According to ωB97M-V/SMD//B3LYP-D4 with no outer waters, [MoO$_{3}$(C$_{6}$H$_{4}$NO$_{2}$)(H$_{2}$O)]- (solvent: water) (distorted octahedral, singlet, ligand bound by 1 carboxyl O and 1 ring N; ligand, in any protonation state: picolinate) has a Wiberg bond order from Mo to the ligand's carboxyl O of 0.32, a Wiberg bond order from Mo to the ligand's ring N of 0.24, a lowest Wiberg bond order from Mo to oxo of 1.49, a highest Wiberg bond order from Mo to oxo of 1.55 and a Wiberg bond order from Mo to water of 0.14.